With AM05, we obtain for monoclinic Cu2AlGaO4 [No. 13] (SL with (m, n) = (2, 2)) (remark: doubtful) a directionally averaged hole effective mass (harmonic mean) of 1.966 m_0.
With PBEsol, we obtain for monoclinic Cs2BiSbTe4 [No. 6] (SL with (m, n) = (1, 1)) (remark: doubtful) a directionally averaged hole effective mass (harmonic mean) of 1.056 m_0.
With rVV10, we obtain for trigonal NiPtO4 [No. 164] (SL with (m, n) = (2, 2)) (remark: doubtful: the gap is so narrow that the bands may be inverted) a directionally averaged hole effective mass (harmonic mean) of 2.210 m_0.
Calculations on monoclinic Ge4SSe3 [No. 6] with r2SCAN+rVV10 yield a directionally averaged hole effective mass (harmonic mean) of 1.173 m_0.
With PBEsol, we obtain for tetragonal SnSiO4 [No. 119] (remark: doubtful) a directionally averaged hole effective mass (harmonic mean) of 2.779 m_0.
With r2SCAN, we obtain for monoclinic Mg2SnGeO6 [No. 12] (SL with (m, n) = (1, 1)) (remark: doubtful) a directionally averaged hole effective mass (harmonic mean) of 1.947 m_0.
Calculations on trigonal NaLiSc2S4 [No. 156] (SL with (m, n) = (3, 3)) with mBJ yield a directionally averaged hole effective mass (harmonic mean) of 0.666 m_0 and a median optical excitation energy of 5.627 eV.
With PBEsol, we obtain for monoclinic CsRbC2N2 [No. 6] (SL with (m, n) = (1, 1)) a directionally averaged hole effective mass (harmonic mean) of 1.906 m_0 and a median optical excitation energy of 10.09 eV.
Calculations on SrCaAg2P2 [P-3m1] with r2SCAN yield a directionally averaged hole effective mass (harmonic mean) of 0.106 m_0, an arithmetic mean of the Voigt and Reuss shear moduli of 39.06 GPa, a Young's modulus (Voigt–Reuss–Hill average) of 97.62 GPa, an elastic constant C11 of 149.4 GPa, an elastic constant C12 of 57.47 GPa and an elastic constant C13 of 30.17 GPa.
With r2SCAN+D3(BJ), we obtain for Ga4TeSeS2 [P3m1] (1 + 1 superlattice) a directionally averaged hole effective mass (harmonic mean) of 0.271 m_0.
Calculations on CuCNSe [R3m] with r2SCAN yield a directionally averaged hole effective mass (harmonic mean) of 0.532 m_0.
With HSE06, we obtain for tetragonal Zn2SeS [No. 115] (SL with (m, n) = (1, 1)) a directionally averaged hole effective mass (harmonic mean) of 0.361 m_0.
Calculations on wurtzite-derived zinc antimony nitride [No. 36] with TASK yield a directionally averaged hole effective mass (harmonic mean) of 0.515 m_0.
With AM05, we obtain for tetragonal LiHg2InSe2S2 [No. 81] (SL with (m, n) = (2, 2)) a directionally averaged hole effective mass (harmonic mean) of 0.298 m_0.
With LDA, we obtain for orthorhombic In2BrCl [No. 47] (SL with (m, n) = (3, 3)) (remark: doubtful) a directionally averaged hole effective mass (harmonic mean) of 0.238 m_0.
With r2SCAN, we obtain for Cs3CuAgI [Pmma] (2 + 2 superlattice) (remark: doubtful: the gap is so narrow that the bands may be inverted) a directionally averaged hole effective mass (harmonic mean) of 0.249 m_0.
Calculations on monoclinic SiGeSe2S2 [No. 4] (SL with (m, n) = (2, 2)) with GLLB-SC yield a directionally averaged hole effective mass (harmonic mean) of 0.678 m_0.
Calculations on delafossite CuGaO2 [R-3m] with TPSS (remark: doubtful) yield a directionally averaged hole effective mass (harmonic mean) of 1.847 m_0.
With vdW-DF2, we obtain for tetragonal FrCsPtH2 [No. 107] (SL with (m, n) = (1, 1)) (remark: doubtful) a directionally averaged hole effective mass (harmonic mean) of 3.116 m_0.
Calculations on trigonal silver aluminium sulfide [No. 156] with r2SCAN yield a directionally averaged hole effective mass (harmonic mean) of 0.727 m_0.
Calculations on GdLuO3 [P3m1] (1 + 1 superlattice) with PBEsol yield a directionally averaged hole effective mass (harmonic mean) of 0.938 m_0 and a maximum site-projected spin moment of 6.772 Bohr magnetons.
Calculations on tetragonal SrMg2P2 [No. 139] with HSE06 yield a directionally averaged hole effective mass (harmonic mean) of 0.467 m_0.
With PBEsol, we obtain for triclinic AgAlCl3I [No. 1] (remark: doubtful) a directionally averaged hole effective mass (harmonic mean) of 1.871 m_0.
With GLLB-SC, we obtain for trigonal SnSeS [No. 156] (SL with (m, n) = (4, 4)) a directionally averaged hole effective mass (harmonic mean) of 0.576 m_0.